CaTi4P6O24 [R-3], +1.5% uniaxial strain along [0001]; PBEsol; energy relative to the unstrained structure 0.785 meV/atom; tension-positive uniaxial stress 1.392 GPa